Task: estimate the GGA-PBEsol result for Al5 Mo1 Ta1 Ti1 [P4/mmm].
Answer: C33 201.7 GPa, C44 92.39 GPa and Poisson's ratio (Hill) 0.303

Q: What does r²SCAN give for In2AlP2Sb [I-4m2]?
A: The volume per atom is 26.5 A^3/atom.

Q: What does PBE+D3(BJ) give for Al2 N1 P1 [R3m] ((0001) biaxial strain, ε∥ = -2.4%, ε⊥ = 0)?
A: The energy difference ΔE with respect to the unstrained lattice is 14.24 meV per atom and the mean in-plane stress σ∥ (positive = tensile) is -6.694 GPa.

Task: estimate the GGA-PBEsol result for Be2 S1 Se1 [P-4m2] (superlattice with 2/2 periodicity).
Answer: mean phonon thermal conductivity κph at a temperature of 300 K 68.18 W/(m K), lattice thermal conductivity κ⊥ (normal to c) at 300 K 77.77 W/(m K), phonon thermal conductivity along the c-axis at 300 K 49.01 W/(m K) and κl,avg (300 K, no isotope scattering) 94.50 W/(m K)